Computed values

TeSeO4 (#81) (window: 400 1000) was studied in DFT (r2SCAN), where its strongest Raman line between 400 and 1000 cm⁻¹ equals 586 cm⁻¹, its scattering efficiency of the strongest Raman line between 400 and 1000 cm⁻¹ equals 505.8 10⁻⁹ per cm and steradian, its scattering efficiency of all the Raman lines between 400 and 1000 cm⁻¹, longitudinal ones aside equals 1662.5 10⁻⁹ per cm and steradian, its share of the strongest Raman line between 400 and 1000 cm⁻¹ in the spectrum's area equals 16 % and its highest vibration at Γ, without the longitudinal shift equals 894 cm⁻¹.